1. rearranged form of amorphous Si3N4 with NH2 and NH, one impact of a neutral 5 eV H atom, incident along the normal, aimed at a point 0.1 Å from the highest Si atom, on a line that passes 0.60 Å from H 0.7 Å above the top and 0.66 Å from N at the top, slab at 0 K: r2SCAN molecular dynamics (remark: one trajectory, not a mean; a learned potential made the glass) peak recoil kinetic energy of any single H atom in the slab 1.75 eV